Relaxed structures from a DFT study of these cases:
- a 2-atom Bi cluster on monolayer 1T-SnS2
- a single Bi adatom on monolayer 1T-SnS2
- a 3-atom Bi cluster on monolayer 1T-SnS2
- a 4-atom Bi cluster on monolayer 1T-SnS2
- a 5-atom Bi cluster on monolayer 1T-SnS2
- a 6-atom Bi cluster on monolayer 1T-SnS2

They can include metastable forms and reference structures, such as a clean host or a free molecule. Learned potentials proposed many of the starting structures, and made any amorphous part.

A slab (BiS32Sn16, net moment 1 μB), relaxed in r2SCAN+rVV10:
49
Lattice="14.6212 0 0 7.3106 12.6623 0 0 0 21.4" pbc="T T F"
S 5.444 5.269 1.925
S 7.296 8.476 1.921
S 3.61 2.092 1.96
S 10.945 2.086 2.003
S 14.609 2.123 1.982
S 9.213 5.234 2.03
S 12.808 5.302 2.011
S 16.444 5.28 1.99
S 18.267 8.447 1.977
S 14.602 8.453 2.033
S 12.794 11.608 2.031
S 16.428 11.619 2.026
S 20.101 11.615 1.98
S 9.135 11.651 1.961
S 7.332 2.109 2.057
S 10.975 8.423 2.059
Sn 7.28 6.351 3.277
Sn 14.601 0.018 3.448
Sn 5.39 3.131 3.394
Sn 18.268 6.345 3.439
Sn 20.091 9.504 3.433
Sn 9.115 9.594 3.405
Sn 3.651 0 3.477
Sn 9.198 3.123 3.496
Sn 12.799 3.158 3.473
Sn 16.424 3.175 3.456
Sn 11.029 6.301 3.496
Sn 14.637 6.34 3.487
Sn 12.794 9.504 3.516
Sn 16.447 9.501 3.482
Sn 18.278 12.644 3.48
Sn 14.617 12.654 3.513
S 12.808 1.028 4.939
S 1.81 1.061 4.917
S 5.461 1.054 4.945
S 3.631 4.239 4.91
S 14.646 4.223 4.943
S 5.503 7.38 4.881
S 16.473 7.374 4.944
S 18.303 10.541 4.942
S 7.279 10.578 4.911
S 9.146 1.02 4.973
S 7.364 4.208 4.969
S 10.999 4.204 4.989
S 9.173 7.339 4.979
S 12.819 7.39 4.977
S 10.955 10.575 4.952
S 14.613 10.555 4.978
Bi 8.406 5.683 6.767

A slab (BiS32Sn16, net moment 0.5 μB), relaxed in r2SCAN+rVV10:
49
Lattice="14.6212 0 0 7.3106 12.6623 0 0 0 21.4" pbc="T T F"
S 5.537 5.251 1.904
S 18.281 8.501 1.904
S 7.353 2.089 1.976
S 10.974 2.115 1.986
S 14.638 2.086 2.003
S 16.357 5.223 2.003
S 9.146 5.277 1.985
S 12.781 5.302 2.003
S 7.335 8.456 1.962
S 10.989 8.461 2.026
S 9.167 11.617 2.026
S 12.793 11.607 2.046
S 20.109 11.613 1.985
S 16.451 11.655 1.976
S 3.646 2.12 2.067
S 14.624 8.429 2.066
Sn 3.683 6.348 3.242
Sn 5.571 3.141 3.408
Sn 7.316 6.346 3.422
Sn 5.498 9.495 3.423
Sn 16.472 9.586 3.408
Sn 7.314 0.002 3.497
Sn 10.985 0.014 3.461
Sn 16.386 3.133 3.5
Sn 9.16 3.175 3.461
Sn 12.786 3.161 3.462
Sn 10.952 6.341 3.481
Sn 14.561 6.293 3.498
Sn 9.145 9.5 3.476
Sn 12.794 9.503 3.526
Sn 7.312 12.645 3.482
Sn 10.972 12.66 3.527
S 12.783 1.045 4.941
S 9.155 1.065 4.929
S 7.324 4.238 4.914
S 10.952 4.217 4.94
S 5.467 7.378 4.871
S 9.11 7.379 4.933
S 7.29 10.531 4.934
S 18.298 10.555 4.914
S 1.817 1.028 4.98
S 5.501 1.068 4.963
S 3.599 4.213 4.975
S 14.568 4.19 4.984
S 16.413 7.342 4.974
S 12.764 7.391 4.979
S 10.966 10.552 4.982
S 14.642 10.561 4.962
Bi 17.276 5.754 6.777

A slab (BiS32Sn16, net moment 0.5 μB), relaxed in r2SCAN+rVV10:
49
Lattice="14.6212 0 0 7.3106 12.6623 0 0 0 21.4" pbc="T T F"
S 12.743 5.252 1.911
S 14.617 8.498 1.912
S 3.639 2.084 1.999
S 7.302 2.115 1.985
S 10.924 2.091 1.974
S 16.535 5.227 2
S 5.498 5.303 1.999
S 9.132 5.278 1.987
S 7.29 8.461 2.026
S 10.944 8.454 1.968
S 9.111 11.615 2.027
S 12.788 11.611 1.987
S 20.106 11.606 2.044
S 16.444 11.652 1.975
S 14.629 2.116 2.064
S 18.276 8.432 2.065
Sn 14.593 6.348 3.251
Sn 12.703 3.138 3.408
Sn 10.96 6.345 3.429
Sn 12.779 9.495 3.429
Sn 16.427 9.588 3.409
Sn 7.289 0.014 3.462
Sn 10.963 0.001 3.494
Sn 1.889 3.132 3.491
Sn 5.49 3.162 3.458
Sn 9.115 3.177 3.461
Sn 3.715 6.295 3.491
Sn 7.324 6.342 3.483
Sn 9.133 9.5 3.478
Sn 20.105 9.502 3.524
Sn 10.963 12.645 3.484
Sn 21.928 12.659 3.524
S 5.492 1.047 4.94
S 9.12 1.065 4.928
S 7.323 4.216 4.939
S 10.951 4.237 4.915
S 9.165 7.379 4.938
S 12.81 7.376 4.875
S 10.986 10.532 4.938
S 14.6 10.556 4.916
S 1.837 1.03 4.978
S 12.775 1.071 4.961
S 3.708 4.19 4.977
S 14.683 4.217 4.971
S 16.483 7.335 4.972
S 5.51 7.391 4.978
S 7.308 10.553 4.982
S 18.255 10.56 4.961
Bi 15.642 5.74 6.779

A slab (BiS32Sn16), relaxed in PBEsol:
49
Lattice="14.5828 0 0 7.2914 12.629 0 0 0 21.3437" pbc="T T F"
S 10.875 2.082 1.907
S 12.73 5.233 1.878
S 14.594 8.459 1.879
S 16.395 11.642 1.907
S 3.617 2.089 2.014
S 7.248 2.13 1.963
S 16.469 5.225 2.019
S 5.468 5.295 2.014
S 9.099 5.274 1.965
S 7.279 8.435 2.024
S 10.918 8.43 1.958
S 9.095 11.579 2.024
S 12.742 11.584 1.965
S 20.063 11.57 2.019
S 14.592 2.119 2.058
S 18.221 8.405 2.058
Sn 14.562 6.326 3.224
Sn 12.642 3.106 3.342
Sn 16.391 9.6 3.342
Sn 7.263 0.026 3.429
Sn 10.931 0.004 3.447
Sn 9.077 3.169 3.43
Sn 10.935 6.32 3.416
Sn 12.754 9.47 3.416
Sn 1.883 3.114 3.532
Sn 5.464 3.16 3.489
Sn 3.713 6.285 3.532
Sn 7.308 6.327 3.492
Sn 5.474 9.481 3.524
Sn 9.114 9.472 3.487
Sn 7.286 12.62 3.523
Sn 10.934 12.608 3.492
S 9.099 1.061 4.897
S 12.719 1.082 4.934
S 10.943 4.202 4.885
S 12.85 7.315 4.862
S 9.161 7.353 4.949
S 10.973 10.491 4.949
S 14.593 10.523 4.885
S 18.182 10.545 4.934
S 1.83 1.003 5.005
S 5.482 1.033 4.952
S 3.688 4.186 5.038
S 7.315 4.207 4.952
S 14.614 4.207 4.96
S 16.424 7.341 4.96
S 5.514 7.386 5.005
S 7.291 10.525 4.996
Bi 15.603 5.726 6.724

A slab (BiS32Sn16), relaxed in rev-vdW-DF2:
49
Lattice="14.7316 0 0 7.3658 12.7579 0 0 0 21.5616" pbc="T T F"
S 12.835 5.29 1.903
S 14.726 8.566 1.903
S 3.665 2.101 2.018
S 7.346 2.138 1.993
S 10.993 2.104 1.962
S 5.538 5.344 2.018
S 9.198 5.321 1.997
S 16.668 5.261 2.008
S 7.349 8.524 2.042
S 11.028 8.517 1.983
S 9.183 11.7 2.042
S 12.881 11.7 1.997
S 20.261 11.692 2.048
S 16.565 11.754 1.962
S 14.741 2.132 2.071
S 18.414 8.494 2.07
Sn 14.706 6.393 3.254
Sn 12.783 3.154 3.403
Sn 16.551 9.678 3.404
Sn 7.341 0.019 3.483
Sn 11.044 0.003 3.509
Sn 1.905 3.152 3.528
Sn 5.529 3.187 3.5
Sn 9.178 3.201 3.483
Sn 3.747 6.343 3.527
Sn 7.382 6.391 3.519
Sn 11.046 6.39 3.458
Sn 9.204 9.57 3.515
Sn 12.879 9.565 3.458
Sn 11.047 12.738 3.52
Sn 20.258 9.575 3.554
Sn 22.092 12.753 3.554
S 12.927 7.421 4.924
S 1.849 1.031 5.032
S 5.536 1.051 4.994
S 9.191 1.073 4.966
S 12.864 1.087 4.995
S 3.73 4.226 5.047
S 7.382 4.249 4.994
S 14.783 4.237 5.018
S 11.04 4.259 4.952
S 9.241 7.431 4.993
S 16.612 7.405 5.018
S 5.556 7.452 5.032
S 7.362 10.634 5.035
S 11.075 10.607 4.993
S 14.722 10.635 4.952
S 18.381 10.643 4.995
Bi 15.763 5.783 6.799

A slab (Bi2S32Sn16), relaxed in r2SCAN+rVV10:
50
Lattice="14.6212 0 0 7.3106 12.6623 0 0 0 21.4" pbc="T T F"
S 3.666 2.116 2.006
S 7.307 2.115 2.011
S 10.969 2.11 2.003
S 14.623 2.11 2
S 5.486 5.27 2.008
S 9.146 5.279 1.998
S 12.796 5.277 1.999
S 16.449 5.281 1.995
S 7.312 8.445 2.001
S 10.969 8.443 1.999
S 14.624 8.444 1.998
S 18.282 8.445 2
S 9.139 11.609 2
S 12.799 11.605 1.997
S 16.454 11.611 2.002
S 20.107 11.609 2.006
Sn 0 0 3.469
Sn 10.966 0 3.471
Sn 5.482 3.166 3.483
Sn 9.142 3.165 3.465
Sn 12.793 3.167 3.465
Sn 16.446 3.166 3.459
Sn 7.312 6.335 3.461
Sn 10.966 6.331 3.464
Sn 14.621 6.331 3.462
Sn 18.274 6.333 3.461
Sn 5.483 9.497 3.469
Sn 9.139 9.496 3.465
Sn 12.794 9.496 3.463
Sn 16.448 9.496 3.463
Sn 10.964 12.659 3.46
Sn 14.623 12.659 3.465
S 5.477 1.041 4.938
S 1.826 1.055 4.928
S 9.134 1.054 4.933
S 12.791 1.056 4.932
S 3.64 4.225 4.935
S 7.318 4.226 4.942
S 10.965 4.22 4.931
S 14.618 4.219 4.928
S 5.478 7.383 4.93
S 9.136 7.386 4.929
S 12.791 7.385 4.928
S 16.445 7.386 4.928
S 7.309 10.55 4.931
S 10.962 10.549 4.928
S 14.619 10.548 4.929
S 18.271 10.548 4.932
Bi 5.638 3.155 7.946
Bi 6.625 3.144 10.428

A slab (Bi2S32Sn16), relaxed in r2SCAN+rVV10:
50
Lattice="14.6212 0 0 7.3106 12.6623 0 0 0 21.4" pbc="T T F"
S 3.662 2.104 2.041
S 7.337 2.084 1.998
S 10.966 2.121 2.008
S 14.595 2.092 1.977
S 5.468 5.239 1.971
S 9.184 5.247 1.98
S 16.463 5.24 1.977
S 12.796 5.277 2.004
S 10.96 8.444 2.01
S 7.291 8.478 1.989
S 14.607 8.503 1.987
S 18.252 8.503 1.963
S 9.137 11.603 2.024
S 12.788 11.609 2.031
S 16.435 11.612 2.01
S 20.104 11.635 1.975
Sn 5.549 3.133 3.446
Sn 16.382 3.123 3.425
Sn 7.37 6.286 3.398
Sn 18.254 6.366 3.353
Sn 20.089 9.559 3.413
Sn 10.959 0.013 3.47
Sn 9.153 3.151 3.493
Sn 12.79 3.172 3.479
Sn 10.978 6.341 3.481
Sn 14.62 6.35 3.451
Sn 9.13 9.489 3.479
Sn 12.788 9.498 3.483
Sn 16.428 9.512 3.473
Sn 14.626 12.65 3.498
Sn 7.307 12.655 3.478
Sn 10.969 12.653 3.504
S 12.797 1.06 4.939
S 3.666 4.193 4.901
S 10.975 4.225 4.949
S 14.626 4.202 4.931
S 5.474 7.408 4.914
S 9.149 7.383 4.939
S 12.786 7.397 4.949
S 7.283 10.545 4.939
S 18.28 10.556 4.932
S 9.148 1.05 4.96
S 1.813 1.057 4.951
S 5.499 1.057 4.965
S 7.338 4.203 4.953
S 16.445 7.391 4.956
S 10.957 10.541 4.96
S 14.622 10.549 4.965
Bi 18.823 7.486 7.185
Bi 4.117 4.631 7.404

A slab (Bi2S32Sn16), relaxed in r2SCAN+rVV10:
50
Lattice="14.6212 0 0 7.3106 12.6623 0 0 0 21.4" pbc="T T F"
S 3.65 2.107 2.01
S 7.309 2.107 1.996
S 10.971 2.115 1.996
S 14.623 2.109 2.01
S 5.471 5.266 1.99
S 9.143 5.274 1.988
S 12.794 5.272 1.996
S 16.46 5.27 2.001
S 10.966 8.445 1.997
S 18.284 8.44 2.009
S 7.313 8.458 1.995
S 14.616 8.451 1.987
S 9.136 11.61 2.015
S 12.788 11.609 2.005
S 16.44 11.606 1.988
S 20.117 11.601 2.004
Sn 7.311 6.329 3.441
Sn 0 0.001 3.482
Sn 3.655 0 3.478
Sn 7.309 0 3.467
Sn 10.967 0.005 3.453
Sn 1.827 3.166 3.477
Sn 5.484 3.163 3.464
Sn 9.137 3.166 3.46
Sn 12.796 3.167 3.473
Sn 3.659 6.326 3.47
Sn 10.966 6.334 3.462
Sn 14.619 6.33 3.452
Sn 5.489 9.496 3.474
Sn 9.14 9.495 3.471
Sn 12.793 9.497 3.466
Sn 16.438 9.502 3.45
S 1.827 1.056 4.947
S 5.486 1.057 4.937
S 9.138 1.058 4.926
S 12.791 1.058 4.938
S 3.659 4.222 4.944
S 7.313 4.221 4.922
S 10.963 4.222 4.928
S 14.621 4.224 4.938
S 5.505 7.37 4.928
S 9.137 7.382 4.925
S 12.792 7.386 4.927
S 16.434 7.389 4.933
S 7.308 10.547 4.947
S 10.966 10.548 4.938
S 14.622 10.552 4.931
S 18.265 10.565 4.934
Bi 17.911 7.209 8.084
Bi 18.933 9.679 8.25

A slab (Bi2S32Sn16), relaxed in r2SCAN+rVV10:
50
Lattice="14.6212 0 0 7.3106 12.6623 0 0 0 21.4" pbc="T T F"
S 3.658 2.112 1.999
S 7.309 2.112 1.997
S 10.974 2.109 1.997
S 14.614 2.106 1.996
S 5.486 5.279 2.004
S 9.139 5.284 1.998
S 12.797 5.277 2.008
S 16.453 5.287 1.997
S 7.314 8.443 2.008
S 10.962 8.441 1.998
S 14.629 8.441 1.997
S 18.282 8.443 2.006
S 9.14 11.608 2.003
S 12.795 11.611 1.997
S 16.453 11.608 1.999
S 20.109 11.606 2.005
Sn 0 0 3.469
Sn 3.652 0 3.468
Sn 7.311 0 3.464
Sn 10.966 -0.001 3.465
Sn 1.828 3.165 3.455
Sn 5.481 3.168 3.469
Sn 9.135 3.163 3.454
Sn 12.794 3.161 3.468
Sn 3.656 6.331 3.47
Sn 7.311 6.331 3.472
Sn 10.964 6.332 3.463
Sn 14.626 6.333 3.467
Sn 5.483 9.497 3.473
Sn 9.139 9.497 3.471
Sn 12.794 9.501 3.455
Sn 16.45 9.498 3.466
S 1.825 1.054 4.932
S 5.48 1.054 4.929
S 9.134 1.053 4.927
S 12.788 1.052 4.934
S 3.651 4.219 4.932
S 7.309 4.217 4.93
S 10.953 4.213 4.927
S 14.626 4.216 4.936
S 5.481 7.383 4.937
S 9.142 7.381 4.936
S 12.792 7.396 4.929
S 16.445 7.387 4.934
S 7.31 10.551 4.937
S 10.965 10.551 4.93
S 14.619 10.552 4.927
S 18.272 10.552 4.934
Bi 12.944 5.188 7.948
Bi 14.567 4.244 9.853

A slab (Bi2S32Sn16), relaxed in PBEsol:
50
Lattice="14.5828 0 0 7.2914 12.629 0 0 0 21.3437" pbc="T T F"
S 5.463 5.211 1.938
S 16.402 5.219 1.943
S 18.222 8.504 1.948
S 3.651 2.116 2.038
S 7.322 2.078 1.963
S 10.936 2.115 1.974
S 14.551 2.081 1.959
S 9.144 5.241 1.959
S 12.733 5.247 1.965
S 10.94 8.427 2
S 7.283 8.484 1.975
S 14.588 8.477 1.987
S 9.121 11.574 2.013
S 12.758 11.569 2.017
S 16.396 11.587 1.975
S 20.058 11.589 1.973
Sn 18.228 6.34 3.298
Sn 5.556 3.113 3.432
Sn 16.322 3.113 3.422
Sn 7.337 6.286 3.389
Sn 14.535 6.288 3.405
Sn 16.402 9.52 3.448
Sn 20.053 9.519 3.441
Sn 10.938 0.018 3.451
Sn 9.127 3.147 3.468
Sn 12.746 3.148 3.466
Sn 10.935 6.326 3.47
Sn 9.112 9.47 3.481
Sn 12.76 9.47 3.49
Sn 7.288 12.617 3.478
Sn 10.939 12.621 3.499
Sn 14.588 12.618 3.481
S 9.125 1.054 4.945
S 12.753 1.057 4.942
S 3.645 4.171 4.89
S 7.317 4.183 4.941
S 10.937 4.211 4.938
S 14.562 4.182 4.937
S 9.122 7.366 4.944
S 18.23 10.537 4.942
S 1.803 1.058 4.956
S 5.491 1.055 4.961
S 5.468 7.395 4.968
S 12.748 7.366 4.952
S 16.41 7.397 4.972
S 7.273 10.523 4.959
S 10.934 10.514 4.97
S 14.598 10.523 4.965
Bi 18.241 7.611 6.912
Bi 3.64 4.732 7.352

A slab (Bi2S32Sn16), relaxed in rev-vdW-DF2:
50
Lattice="14.7316 0 0 7.3658 12.7579 0 0 0 21.5616" pbc="T T F"
S 5.525 5.258 1.941
S 16.557 5.265 1.948
S 3.687 2.128 2.049
S 7.402 2.095 1.986
S 11.047 2.14 2.004
S 14.695 2.101 1.983
S 9.239 5.293 1.989
S 12.859 5.299 1.996
S 11.054 8.511 2.033
S 7.357 8.57 2.002
S 14.737 8.56 2.016
S 18.409 8.61 1.958
S 9.214 11.687 2.041
S 12.891 11.681 2.046
S 16.564 11.71 2.001
S 20.263 11.713 1.999
Sn 18.413 6.407 3.296
Sn 16.491 3.142 3.444
Sn 7.407 6.346 3.425
Sn 14.684 6.345 3.441
Sn 11.05 0.023 3.488
Sn 5.613 3.141 3.451
Sn 9.22 3.18 3.511
Sn 12.876 3.181 3.509
Sn 11.044 6.391 3.516
Sn 9.205 9.564 3.525
Sn 12.892 9.564 3.536
Sn 16.572 9.621 3.48
Sn 20.257 9.621 3.475
Sn 7.364 12.746 3.517
Sn 11.052 12.748 3.534
Sn 14.737 12.746 3.521
S 3.68 4.21 4.918
S 1.824 1.072 5.001
S 5.544 1.069 5.006
S 9.219 1.064 4.997
S 12.883 1.067 4.994
S 7.385 4.221 4.988
S 14.717 4.219 4.987
S 11.049 4.253 4.994
S 9.213 7.44 4.998
S 12.879 7.439 5.008
S 5.527 7.482 5.019
S 16.578 7.482 5.022
S 7.346 10.633 5.009
S 11.046 10.624 5.023
S 14.752 10.631 5.016
S 18.417 10.652 4.985
Bi 18.43 7.643 6.982
Bi 3.674 4.722 7.41

A slab (Bi2S32Sn16), relaxed in PBEsol:
50
Lattice="14.5828 0 0 7.2914 12.629 0 0 0 21.3437" pbc="T T F"
S 3.654 2.1 1.964
S 7.289 2.106 1.972
S 10.949 2.103 1.98
S 14.556 2.095 1.973
S 5.47 5.266 1.981
S 9.121 5.279 1.99
S 12.759 5.261 2.019
S 16.402 5.29 1.971
S 7.293 8.418 1.992
S 10.926 8.405 1.99
S 14.59 8.412 1.979
S 18.232 8.42 1.986
S 9.111 11.574 1.981
S 12.758 11.577 1.973
S 16.407 11.576 1.973
S 20.053 11.574 1.985
Sn 7.292 0 3.447
Sn 1.836 3.151 3.414
Sn 9.108 3.154 3.444
Sn 12.76 9.478 3.445
Sn 12.754 3.145 3.469
Sn 5.47 3.161 3.452
Sn 3.647 6.315 3.458
Sn 7.29 6.315 3.464
Sn 10.931 6.318 3.483
Sn 14.592 6.325 3.465
Sn 5.469 9.472 3.464
Sn 9.114 9.473 3.464
Sn 16.407 9.475 3.452
Sn 7.292 12.627 3.458
Sn 10.935 12.626 3.452
Sn 18.226 12.626 3.452
S 9.111 1.047 4.923
S 12.756 1.042 4.936
S 1.826 1.053 4.923
S 5.468 1.053 4.92
S 3.646 4.207 4.922
S 7.287 4.207 4.929
S 10.918 4.195 4.95
S 14.608 4.197 4.944
S 5.467 7.364 4.937
S 9.11 7.369 4.949
S 12.765 7.389 4.949
S 16.411 7.373 4.935
S 7.293 10.527 4.937
S 10.937 10.529 4.93
S 14.586 10.53 4.923
S 18.224 10.527 4.932
Bi 13.063 5.089 7.506
Bi 14.365 4.349 9.697

A slab (Bi2S32Sn16), relaxed in rev-vdW-DF2:
50
Lattice="14.7316 0 0 7.3658 12.7579 0 0 0 21.5616" pbc="T T F"
S 3.689 2.123 1.995
S 7.363 2.125 2
S 11.058 2.122 2.004
S 14.71 2.117 2
S 5.524 5.319 2.006
S 9.209 5.329 2.004
S 12.892 5.315 2.028
S 16.571 5.338 2.001
S 7.364 8.506 2.015
S 11.037 8.497 2.003
S 14.741 8.499 2.004
S 18.416 8.505 2.016
S 9.205 11.693 2.005
S 12.89 11.698 1.999
S 16.575 11.693 2.006
S 20.256 11.693 2.016
Sn 0.001 -0.001 3.495
Sn 7.368 -0.001 3.49
Sn 1.851 3.184 3.465
Sn 5.526 3.192 3.49
Sn 9.203 3.187 3.477
Sn 12.887 3.18 3.497
Sn 3.684 6.379 3.497
Sn 7.364 6.379 3.495
Sn 11.043 6.383 3.497
Sn 14.738 6.387 3.497
Sn 5.524 9.569 3.503
Sn 9.207 9.57 3.495
Sn 12.89 9.573 3.476
Sn 16.574 9.57 3.496
Sn 11.047 12.755 3.488
Sn 18.413 12.757 3.495
S 1.846 1.06 4.971
S 5.523 1.063 4.971
S 9.205 1.062 4.974
S 12.888 1.062 4.986
S 11.033 4.245 4.98
S 14.749 4.243 4.987
S 3.688 4.25 4.973
S 7.365 4.252 4.974
S 5.524 7.438 4.985
S 9.207 7.442 4.985
S 16.573 7.444 4.987
S 12.889 7.46 4.98
S 7.369 10.634 4.984
S 11.049 10.633 4.973
S 14.731 10.634 4.974
S 18.41 10.634 4.985
Bi 13.231 5.13 7.772
Bi 14.669 4.295 9.867

A slab (Bi3S32Sn16), relaxed in r2SCAN+rVV10:
51
Lattice="14.6212 0 0 7.3106 12.6623 0 0 0 21.4" pbc="T T F"
S 3.655 2.145 1.976
S 7.305 2.12 2.01
S 10.963 2.106 2.029
S 14.617 2.111 2.015
S 5.482 5.277 2.007
S 9.125 5.272 2.01
S 12.792 5.272 2.013
S 16.46 5.273 1.997
S 7.28 8.417 1.981
S 10.949 8.425 1.983
S 14.654 8.41 1.968
S 18.282 8.425 2.001
S 9.131 11.613 1.99
S 12.786 11.625 1.986
S 16.453 11.615 2.017
S 20.097 11.61 2.02
Sn 3.647 0.065 3.404
Sn 9.086 9.474 3.404
Sn 12.838 9.473 3.362
Sn 7.314 0.021 3.463
Sn 10.967 0.003 3.494
Sn 14.614 0.006 3.474
Sn 5.485 3.179 3.483
Sn 9.137 3.164 3.494
Sn 12.793 3.161 3.49
Sn 16.446 3.173 3.478
Sn 3.662 6.326 3.482
Sn 7.301 6.321 3.48
Sn 10.952 6.314 3.46
Sn 14.647 6.303 3.455
Sn 16.478 9.488 3.458
Sn 20.095 9.496 3.48
S 1.843 1.043 4.937
S 5.468 1.044 4.93
S 5.488 7.385 4.95
S 9.142 7.4 4.926
S 12.804 7.406 4.906
S 16.445 7.385 4.937
S 14.612 10.549 4.92
S 7.329 10.552 4.936
S 10.969 10.561 4.85
S 9.133 1.046 4.963
S 12.8 1.051 4.965
S 3.657 4.223 4.952
S 7.31 4.228 4.96
S 10.972 4.234 4.96
S 14.624 4.228 4.956
S 18.275 10.555 4.958
Bi 10.758 10.537 7.593
Bi 12.2 8.037 8.037
Bi 13.64 10.482 8.077

A slab (Bi3S32Sn16), relaxed in r2SCAN+rVV10:
51
Lattice="14.6212 0 0 7.3106 12.6623 0 0 0 21.4" pbc="T T F"
S 3.656 2.11 2.007
S 7.291 2.099 1.994
S 10.965 2.103 2.003
S 14.637 2.099 1.993
S 5.466 5.266 1.997
S 9.115 5.264 1.972
S 12.807 5.264 1.974
S 16.463 5.265 1.995
S 7.304 8.443 2.005
S 14.622 8.441 2.006
S 18.271 8.44 2.022
S 10.962 8.462 1.972
S 9.137 11.625 1.996
S 12.79 11.627 1.994
S 16.446 11.604 2.021
S 20.102 11.606 2.02
Sn 9.109 3.144 3.437
Sn 12.824 3.143 3.436
Sn 7.282 6.319 3.443
Sn 10.962 6.334 3.368
Sn 14.653 6.314 3.441
Sn 9.134 9.531 3.442
Sn 12.795 9.534 3.44
Sn 0.001 -0.001 3.483
Sn 3.655 0.011 3.478
Sn 7.309 0 3.484
Sn 1.837 3.16 3.478
Sn 5.476 3.163 3.479
Sn 3.655 6.33 3.486
Sn 16.448 9.497 3.49
Sn 20.1 9.498 3.488
Sn 18.276 12.658 3.487
S 12.796 1.071 4.949
S 7.324 4.228 4.936
S 10.973 4.239 4.893
S 14.615 4.223 4.935
S 9.159 7.382 4.899
S 12.783 7.379 4.903
S 10.966 10.547 4.936
S 1.83 1.056 4.954
S 5.484 1.059 4.954
S 9.14 1.072 4.95
S 3.659 4.22 4.955
S 5.499 7.379 4.953
S 16.438 7.378 4.954
S 7.325 10.547 4.951
S 14.61 10.548 4.954
S 18.276 10.552 4.963
Bi 10.972 4.609 7.906
Bi 12.419 7.11 7.887
Bi 9.538 7.102 7.966

A slab (Bi3S32Sn16, net moment 1 μB), relaxed in r2SCAN+rVV10:
51
Lattice="14.6212 0 0 7.3106 12.6623 0 0 0 21.4" pbc="T T F"
S 3.659 2.107 2.006
S 7.32 2.121 2.007
S 10.947 2.105 1.99
S 14.632 2.115 1.983
S 5.493 5.282 2.01
S 9.135 5.278 2.01
S 12.796 5.332 1.973
S 16.447 5.28 2.007
S 7.309 8.437 2.01
S 10.971 8.445 2.016
S 14.621 8.445 2.007
S 18.291 8.444 2.007
S 9.186 11.583 1.974
S 12.796 11.606 2.006
S 16.426 11.594 1.965
S 20.091 11.592 1.991
Sn 1.827 3.165 3.45
Sn 12.784 3.242 3.397
Sn 7.37 12.617 3.399
Sn 18.225 12.632 3.387
Sn 3.678 0 3.478
Sn 7.303 0 3.466
Sn 5.488 3.165 3.469
Sn 9.133 3.174 3.477
Sn 3.658 6.336 3.469
Sn 7.31 6.331 3.478
Sn 10.959 6.338 3.482
Sn 14.633 6.351 3.479
Sn 5.488 9.488 3.477
Sn 9.141 9.488 3.482
Sn 12.791 9.496 3.483
Sn 16.444 9.489 3.467
S 9.15 1.035 4.924
S 12.778 1.045 4.877
S 5.49 1.054 4.948
S 3.651 4.219 4.94
S 7.307 4.218 4.946
S 10.942 4.223 4.944
S 5.478 7.384 4.946
S 9.13 7.381 4.949
S 12.798 7.388 4.947
S 16.451 7.392 4.948
S 7.3 10.532 4.945
S 10.97 10.556 4.948
S 14.617 10.55 4.935
S 18.265 10.572 4.923
S 1.825 1.05 4.971
S 14.616 4.22 4.972
Bi 12.134 0.641 7.293
Bi 16.19 3.022 7.401
Bi 14.164 1.834 8.975

A slab (Bi3S32Sn16), relaxed in r2SCAN+rVV10:
51
Lattice="14.6212 0 0 7.3106 12.6623 0 0 0 21.4" pbc="T T F"
S 3.654 2.144 1.967
S 7.313 2.108 2.018
S 10.964 2.109 2.027
S 14.616 2.11 2.004
S 5.481 5.281 2.008
S 9.136 5.274 2.025
S 12.793 5.275 2.018
S 16.45 5.302 1.986
S 7.285 8.421 1.983
S 10.967 8.433 1.997
S 14.65 8.424 1.98
S 18.273 8.438 2.003
S 9.124 11.603 1.973
S 12.811 11.595 1.976
S 16.45 11.604 2.011
S 20.083 11.6 1.993
Sn 3.672 0.03 3.352
Sn 16.442 3.216 3.431
Sn 9.1 9.47 3.414
Sn 12.843 9.461 3.415
Sn 21.899 12.649 3.435
Sn 10.96 0 3.49
Sn 5.491 3.183 3.473
Sn 9.14 3.166 3.499
Sn 12.789 3.167 3.49
Sn 3.659 6.339 3.479
Sn 7.306 6.324 3.487
Sn 10.966 6.325 3.485
Sn 14.624 6.329 3.479
Sn 16.46 9.496 3.48
Sn 20.092 9.491 3.471
Sn 14.637 12.66 3.476
S 1.845 1.043 4.892
S 5.454 1.038 4.922
S 3.648 4.216 4.939
S 9.142 7.408 4.947
S 12.796 7.402 4.944
S 16.45 7.386 4.949
S 14.609 10.548 4.937
S 7.32 10.554 4.925
S 10.965 10.568 4.867
S 9.134 1.05 4.968
S 12.812 1.046 4.954
S 7.306 4.221 4.967
S 10.971 4.227 4.969
S 14.634 4.218 4.95
S 5.484 7.389 4.953
S 18.281 10.552 4.957
Bi 10.602 10.566 7.662
Bi 1.823 0.434 7.795
Bi 4.63 0.377 8.33

A slab (Bi3S32Sn16), relaxed in r2SCAN+rVV10:
51
Lattice="14.6212 0 0 7.3106 12.6623 0 0 0 21.4" pbc="T T F"
S 3.655 2.11 2.027
S 7.309 2.11 2.025
S 10.966 2.134 1.991
S 14.62 2.128 1.998
S 5.482 5.269 2.006
S 9.158 5.264 1.992
S 12.794 5.276 2.005
S 16.429 5.264 1.995
S 7.333 8.426 1.966
S 10.981 8.432 1.998
S 14.601 8.43 1.994
S 18.256 8.43 1.969
S 9.144 11.61 2.008
S 12.792 11.608 2.027
S 16.442 11.609 2.006
S 20.102 11.633 1.966
Sn 5.492 9.501 3.343
Sn 10.96 0.044 3.433
Sn 14.627 0.033 3.446
Sn 7.345 6.304 3.434
Sn 18.245 6.307 3.437
Sn 9.17 9.486 3.446
Sn 16.411 9.481 3.436
Sn 3.658 0.002 3.495
Sn 7.306 0.002 3.493
Sn 1.826 3.164 3.488
Sn 5.482 3.161 3.494
Sn 9.139 3.166 3.485
Sn 12.794 3.177 3.479
Sn 10.976 6.327 3.479
Sn 14.611 6.325 3.479
Sn 12.791 9.496 3.488
S 12.791 1.045 4.933
S 5.484 7.408 4.886
S 9.128 7.39 4.934
S 16.458 7.392 4.933
S 7.29 10.54 4.898
S 18.295 10.542 4.885
S 1.816 1.05 4.958
S 9.153 1.049 4.953
S 5.484 1.056 4.973
S 3.655 4.237 4.955
S 7.312 4.236 4.954
S 10.967 4.221 4.954
S 14.62 4.222 4.956
S 12.795 7.385 4.956
S 10.955 10.545 4.958
S 14.636 10.543 4.955
Bi 18.54 10.285 7.843
Bi 5.366 7.769 7.852
Bi 6.798 10.265 7.97
